| crystal | space group | case | experiment | theory | remark | result |
|---|---|---|---|---|---|---|
| Cd1 Nb1 Sb2 | #156 | - | - | GGA-PBE | - | average volume per atom 28 Å³/atom |
| Al1 In1 N3 Sc1 | #156 | - | - | GGA-PBE | - | mh* (harmonic average over directions) 0.700 m_0 |
| Li4Au2CdSn | R3m | - | - | MACE-MPA-0 (machine-learned potential) | - | enthalpy of formation -0.5 eV atom⁻¹ |
| Ba3PtVO6 | R-3c | - | - | r²SCAN | - | maximum site-projected spin moment 2.460 μB |
| Bi3 Co2 O7 | #36 | - | - | PBE+U | - | average volume per atom 14 Å³/atom |
| Pb2AlTaO6 | P4/mmm | +3% shear strain between [001] and [110] | - | GGA-PBEsol | - | average nearest-neighbour interatomic distance 2.079 Å; smallest first-neighbour distance of tantalum 1.973 Å; longest Ta–X distance (X = first-shell neighbor) 1.985 Å |
| Hg1 Se1 Te1 Zn1 | #156 | - | - | Stillinger-Weber (force field) | - | frequency of the lowest Γ-point optical mode (negative values denote imaginary frequencies) 56.52 1/cm |
| hexagonal LaH3O3 | P63/m | on the lattice of PrH3O3 | - | HSEsol | - | calculated bandgap 5.4 eV |
| Hg1 In1 Pt1 | #156 | biaxially strained by -2.4% in the (0001) plane | - | rSCAN | - | calculated bandgap 0.0 eV |
| cinnabar (mercuric sulfide) | #154 | under biaxial strain of -3% in the (0001) plane, other dimensions fixed | unstrained HgS (β, F-43m): electron mass 0.028 m_e | revPBE+D3(BJ) | - | electron band mass 0.63 m_0 |
| Ba1 Pt2 Se3 | #92 | same cell size and shape as BaPt2S3 | - | LDA | - | electron band mass 0.94 m_0 |
| ordered KCl0.75Br0.25 | #166 | biaxially strained by +3% in the (0001) plane | - | GGA-PBEsol | without LO-TO splitting | highest Γ-point phonon frequency 177 1/cm |
| Cr1 N2 W1 | #164 | - | - | LDA | doubtful | average DOS within approximately ±0.2 eV of the Fermi level 0.657 states/eV per atom; average Fermi velocity 4.527 10⁵ m/s |
| Ge1 Si5 | #156 | same cell size and shape as SnSi5 | - | PET-OMat-S (machine-learned potential) | - | compression modulus 57 GPa |
| Ga1 In3 S1 Se3 | #156 | biaxially strained by -1.6% in the (0001) plane | - | PBE+D3(BJ) | - | calculated Eg^dir 0.712 eV |
| Ba2ZnBi2 | Ibam | +3% biaxial strain in the (010) plane | - | MACE-MPA-0 (machine-learned potential) | - | strain-induced change in total energy 11.82 meV atom⁻¹; mean in-plane stress σ∥ (positive = tensile) 1.511 GPa |